DFT results

- bare AlN(10-10), ordered monolayer of the carboxylic acid C7HF5O2 (R-COOH → RCOO* + H*, R = pentafluorophenyl, H* on a surface anion), 3.24 molecules per nm², 2 per cell: rev-vdW-DF2 (remark: not checked against measurements) energy of reaction per attached molecule starting from the unfunctionalised substrate and the gas (negative if downhill) -4.94 eV, ΔE_rxn per unit area (vs uncoated surface + gas, negative if exothermic) -16.0 eV/nm²
- the gas-phase abstraction Cu(P(CH3)3)(acac) + OH → Cu(P(CH2)(CH3)2)(acac) + H2O, acac: acetylacetonate: transition-state theory with Eckart tunneling on ωB97M-V//ωB97X-D3(BJ) (remark: not checked against measurements; in ωB97M-V at 300 °C it's limited by collisions, so only an upper bound; overstated, as the saddle lies below the reactants; the pair may be trapped as a complex) high-pressure-limit log₁₀(reaction efficiency per collision) at 100 °C 0.0, high-pressure-limit log₁₀(reaction efficiency per collision) at 200 °C 0.0, high-pressure-limit log₁₀(reaction efficiency per collision) at 300 °C 0.0, high-pressure-limit log₁₀(reaction efficiency per collision) at 400 °C -0.2